Calculated properties

Crystal & Symmetry & Case & Method & Remark & Electron work function [eV] \\
\hline
Nb$_{2}$Se$_{3}$ & P3m1 & 2D slab, 2 layers thick & rVV10 & doubtful & 5.26 \\
L12 VPd$_{3}$ & - & (111) slab, slab thickness = 11.1 Å & DFT (LDA) & - & 5.15 \\
LaRh$_{4}$In$_{6}$ & I$\bar{4}$2m & (100) slab, slab thickness = 10.3 Å & DFT-HSE06 & - & 4.06 \\
PbO2 & - & (010) film, about 15 Å thick, with S for the outermost O & DFT-r2SCAN & - & 6.30 \\
Mg$_{3}$SnSe$_{4}$ & I$\bar{4}$2m & (100) slab, slab thickness = 9.2 Å & DFT-PBEsol & - & 5.09 \\
HfWO$_{4}$ & Cmmm & (100) slab, slab thickness = 13.5 Å & DFT-r2SCAN & - & 4.58 \\
InGa$_{3}$AsSb$_{3}$ & Cm & (010) slab, slab thickness = 5.5 Å & DFT-PBEsol & doubtful & 4.40 \\
InGaO2 & R-3m & (11-20) surface, 7.5 Å film & DFT-PBEsol & doubtful & 4.21 \\